formula; functional; F-Si bond length within the adsorbate [Å]; Si-Cl bond length within the adsorbate [Å]
adsorbed SiClF₃ on Co/Si-terminated CoSi₂(110); rev-vdW-DF2; 1.58; 2.02